r²SCAN on HSE06 geometries gives the lithium-cadmium pair (Liᵢ–Cd_Ga) in wurtzite gallium nitride in P6₃mc (charge +1, spin 1/2, about Cs symmetry, nucleus: Ga with 4 N at 1.92 to 2.00 Å and 1 Li at 2.41 Å, 5.25 Å from the atom with the most spin, mean of 2 alike) a ⁶⁹Ga quadrupole coupling constant of 16.4 MHz and an atomic spin population (Voronoi partitioning) of 0.001 electrons.
PBEsol on HSE06 geometries gives the tin-lithium pair (SnGa–LiGa) in β-gallium(III) oxide (charge +1, spin 1, on the Ga site with 4 O at a mean 1.84 Å and the Ga site with 6 O at a mean 2.00 Å, about Cs symmetry, nucleus: Ga with 4 O at 1.82 to 1.86 Å, 3.3 Å from the atom with the most spin) a ⁶⁹Ga quadrupole coupling constant of -18.2 MHz and an atomic spin population (Voronoi partitioning) of -0.002 electrons.